Simulation summary

Compound & Space group & Theory & Result \\
\hline
Cr(110) on HfO2(100) (polar orthorhombic hafnia structure) & - & r²SCAN+rVV10 & interfacial distance 1.54 Å \\
La$_{5}$Si$_{3}$Br & P6$_{3}$/mcm, hexagonal & r²SCAN+rVV10 & maximum local magnetic moment 0.28 μ_B; μ$_{0M}$ 0.09 T; absolute value of the spin polarization at E$_{F}$ 75 % \\